r2SCAN predicts that CsNiGaF6 (Imma) has a maximum local spin moment of 1.770 μ_B.